Simulation summary

## neodymium indium oxide perovskite
r²SCAN results
density: 7.46 g/cm³
energy above competing phases: -20 meV/atom

## NaCuO [I4/mmm]
r²SCAN+U+rVV10 results
density: 3.86 g/cm³
energy above competing phases: -45 meV/atom

## PbTi2O6 [C2/m]
r²SCAN results
density: 6.10 g/cm³
energy above competing phases: 17 meV/atom
cohesive energy: 5.77 eV/atom

## LiLa2Sn6 [Cmmm, #65]
r²SCAN results
density: 6.73 g/cm³
energy above competing phases: 22 meV/atom
cohesive energy: 3.77 eV/atom
states at Fermi level: 0.25 per eV per atom

## Y2SiTe [I41/amd]
r²SCAN results
density: 5.03 g/cm³
energy above competing phases: 61 meV/atom
cohesive energy: 5.04 eV/atom
states at Fermi level: 0.12 per eV per atom

## ordered Sc0.25Al0.75N [Amm2, #38]
r²SCAN results
density: 3.31 g/cm³
energy above competing phases: 201 meV/atom
cohesive energy: 5.81 eV/atom

## UZrIr6 [P4/mmm]
r²SCAN results
density: 19.39 g/cm³
energy above competing phases: -29 meV/atom
cohesive energy: 7.52 eV/atom
states at Fermi level: 0.43 per eV per atom

## BaZnBi2 [I4/mmm, #139]
r²SCAN+rVV10 results
density: 8.15 g/cm³
energy above competing phases: 1 meV/atom
cohesive energy: 2.87 eV/atom
states at Fermi level: 0.14 per eV per atom
expt.: density = 7.98 g/cm³ (SrZnBi2 type, single crystal, X-ray density, X-ray diffraction)

## LaAl5 [P6/mmm, #191]
r²SCAN results
density: 3.79 g/cm³
energy above competing phases: 36 meV/atom
cohesive energy: 3.93 eV/atom
states at Fermi level: 0.49 per eV per atom

## TiTaAl6 [P4/mmm, #123]
r²SCAN results
density: 5.18 g/cm³
energy above competing phases: 2 meV/atom
cohesive energy: 4.68 eV/atom
states at Fermi level: 0.25 per eV per atom

## RbLiBeTe2 [I-4m2, #119]
r²SCAN+rVV10 results
density: 4.39 g/cm³
energy above competing phases: 26 meV/atom
cohesive energy: 3.18 eV/atom

## Sr4Ta2O9 [P-3c1, #165]
r²SCAN+rVV10 results
density: 6.28 g/cm³
energy above competing phases: 51 meV/atom
cohesive energy: 6.62 eV/atom

## BaSn3O4 [P-62c, #190]
r²SCAN results
density: 5.93 g/cm³
energy above competing phases: 33 meV/atom
cohesive energy: 4.75 eV/atom

## HfN (hafnium(III) nitride) [P63/mmc, #194]
r²SCAN results
density: 13.77 g/cm³
cohesive energy: 7.56 eV/atom
states at Fermi level: 0.10 per eV per atom
expt.: HfN (Fm-3m): density = 14 g/cm³ (theoretical density), cohesive energy = 371 kcal/mol

## La2CuBi4 [P-4m2, #115]
r²SCAN+rVV10 results
density: 9.44 g/cm³
energy above competing phases: 7 meV/atom
cohesive energy: 3.98 eV/atom
states at Fermi level: 0.43 per eV per atom

## CaRu2C2 [Fddd]
r²SCAN results
density: 6.58 g/cm³
energy above competing phases: 4 meV/atom
cohesive energy: 6.11 eV/atom
states at Fermi level: 0.16 per eV per atom

## PrGeO [R-3m]
r²SCAN results
density: 6.42 g/cm³
energy above competing phases: -19 meV/atom

## Sr2OTe [P4/nmm, #129]
r²SCAN+rVV10 results
density: 4.94 g/cm³
energy above competing phases: 1 meV/atom
cohesive energy: 4.85 eV/atom

## BaHfS3 (barium hafnium sulfide) [P63/mmc, #194]
r²SCAN+rVV10 results
density: 5.48 g/cm³
cohesive energy: 5.73 eV/atom

## Ti3Nb2B6 [Cmmm, #65]
r²SCAN results
density: 5.77 g/cm³
energy above competing phases: 0 meV/atom
cohesive energy: 6.77 eV/atom
states at Fermi level: 0.30 per eV per atom

## Yb2V2O7 [Fd-3m, #227]
r²SCAN results
density: 7.60 g/cm³
energy above competing phases: 36 meV/atom
cohesive energy: 6.09 eV/atom

## La3MgO [Pm-3m, #221]
r²SCAN results
density: 5.65 g/cm³
energy above competing phases: -27 meV/atom
cohesive energy: 4.58 eV/atom
states at Fermi level: 0.71 per eV per atom

## In3AlO6 [R3]
r²SCAN results
density: 6.73 g/cm³
energy above competing phases: 61 meV/atom
cohesive energy: 4.94 eV/atom

## Cs2Pt3Se4 [Fmmm, #69]
r²SCAN+rVV10 results
density: 7.56 g/cm³
energy above competing phases: -9 meV/atom
cohesive energy: 4.23 eV/atom

## Li4Ca3P4 [Immm, #71]
r²SCAN results
density: 2.31 g/cm³
energy above competing phases: -1 meV/atom
cohesive energy: 3.47 eV/atom

## TmYO3 [C2, #5]
r²SCAN results
density: 7.03 g/cm³
energy above competing phases: 3 meV/atom

## TlBiO3 [R3c]
r²SCAN results
density: 9.84 g/cm³
energy above competing phases: 29 meV/atom
cohesive energy: 3.58 eV/atom

## Na2Au3Sn5 [Cmc21]
r²SCAN results
density: 8.65 g/cm³
energy above competing phases: 11 meV/atom
cohesive energy: 3.12 eV/atom
states at Fermi level: 0.24 per eV per atom

## Co5B2P [I4/mcm, #140]
r²SCAN results
density: 7.89 g/cm³
energy above competing phases: 62 meV/atom
cohesive energy: 5.18 eV/atom
states at Fermi level: 0.47 per eV per atom

## K3LiP2O7 [C2221]
r²SCAN+rVV10 results
density: 2.70 g/cm³
energy above competing phases: -16 meV/atom
cohesive energy: 4.95 eV/atom

## Y2Si3 [Imm2, #44]
r²SCAN results
density: 4.05 g/cm³
energy above competing phases: 88 meV/atom
states at Fermi level: 0.26 per eV per atom

## MgZrO3 (magnesium zirconium trioxide) [R3c, #161]
r²SCAN results
density: 4.73 g/cm³
energy above competing phases: 48 meV/atom
cohesive energy: 6.57 eV/atom